Computed values

Formula  Case  Theory  Remark  Result
dissociative electron ionisation of an isolated GaF2Br molecule into GaFBr⁺, atomic fluorine and 2 outgoing electrons  -  PBE0-D3(BJ)//ωB97X-D3(BJ)  not checked against measurements  thermodynamic threshold energy at 0 K 13.41 eV
ZrO2 (polar orthorhombic, No. 29) doped with Ta on 3.12% of cation sites and N on 1.56% of anion sites  unstressed, disorder represented by a single Zr31TaO63N quasirandom cell  DFT (PBEsol)  not checked against measurements  B_H 209 GPa; Hill average of the shear modulus, μ_H 104 GPa
gaseous SiH2Me  name: dihydrido(methyl)silicon  ωB97M-V//ωB97X-D3(BJ)  -  proportion of Si 3p character in the vertically ionised molecular orbital 76 %; proportion of Si 3s character in the vertically ionised molecular orbital 10 %; proportion of H 1s character in the vertically ionised molecular orbital 8 %; r_rms of the orbital vacated on vertical ionisation 1.6 Å
amorphous In-Ga-Zn oxide (In:Ga:Zn = 5:1:6)  O atom (bonded to 3 In and 1 Zn at 2.04 to 2.25 Å), defect-free, quenched sample 2  LAK on r2SCAN geometries  such values missed their lab check; a learned potential made the glass  nuclear quadrupole coupling constant C_Q of ¹⁷O -2.12 MHz
SiO2-on-silicon system with (001) substrate orientation  Si dangling bond (backed by three O) with As in place of the Si (charge 0; 3.0 Å into the amorphous SiO2 from the interface; nearest its centre are As at 0.0 Å, O at 1.8 Å and O at 1.8 Å) in a stack  PBEsol on HSE06 geometries  atoms' shifts narrowly missed their lab check; one small model of the interface  defect-induced initial-state ΔE_B(O 1s) for one atom at a distance of 3.6 Å from the defect center 0.03 eV; initial-state contribution to the defect-induced O 1s binding-energy shift ΔE_B of an individual atom 3.7 Å from the defect center (algebraically lower of 2 distinct shifts at that distance) -0.03 eV; defect-induced initial-state O 1s binding-energy shift averaged over 2 atoms 3.7 Å from the defect center (higher-valued of 2 site types at that distance) 0.03 eV; defect-induced initial-state ΔE_B(O 1s) for one atom at a distance of 3.8 Å from the defect center 0.02 eV; defect-induced initial-state ΔE_B(Si 2p) for one atom at a distance of 3.9 Å from the defect center 0.01 eV; defect-induced initial-state O 1s binding-energy shift averaged over 2 atoms 4.0 Å from the defect center -0.03 eV
OH/H-terminated Si(100)-(2×1) (one of each per dimer, all OH on the same side of the dimer row)  surface Si atom (bonded to 3 Si, and to Cl of the adsorbate; 1.6 Å below the adsorbate-free surface's top heavy atom) beside reacted BCl3 (split into BCl2HO (with OH from the slab, with no bond to the surface) and Cl (on Si)), surface concentration Γ = 0.85 nm⁻²  HSE06 ΔSCF on r2SCAN+rVV10 geometries  its lab check passed, but had no case like this; other products may be lower  Si 2p3/2 binding energy (referenced to the vacuum level of the adsorbate-free surface, calibrated to one measured line) 104.76 eV; Si 2p3/2 relative binding energy (substrate line set to zero) 1.08 eV
amorphous In-Ga-Zn oxide (In:Ga:Zn = 2:1:1)  O atom (bonded to 2 In, 1 Ga and 1 Zn; 2.68 Å from the defect) at interstitial H (charge -1; as H on metal; nearest metals Ga at 1.8 Å, In at 2.1 Å, Zn at 2.6 Å, Zn at 2.7 Å and In at 3.0 Å)  DFT (r2SCAN)  such values missed their lab check; a learned potential made the glass; usually not the lowest form at this charge  nuclear quadrupole coupling constant C_Q of ¹⁷O 3.48 MHz; asymmetry parameter of the nuclear quadrupole interaction 0.40
conversion of the ring species cyclo[CH2CH2CH2CHCH]* to cyclo[CH2CH2CHCHCH]* with release of H* onto Co(0001)  -  optB88-vdW//rev-vdW-DF2  the same calculation in rev-vdW-DF2 missed its lab check  activation energy from the adsorbed reactant 0.47 eV; E_TS − E(gas-phase reactant) -0.59 eV